Calculated properties

Crystal	Space group	Case	Functional	Nearest-neighbour distance of Al in the bulk, charge state +3 [angstrom]	net charge on the aluminum atom from Löwdin population analysis, for the bulk defect with total charge +3 [e]
SiC	P63mc	interstitial Al at the C core of the basal 90° Shockley partial, 4H polytype, Burgers vector 1/3⟨1-100⟩, line along ⟨11-20⟩, glide plane (0001), core structure: glide set, with the double-period reconstruction, one defect per 12.3 Å of line	r2SCAN meta-GGA	1.89	0.89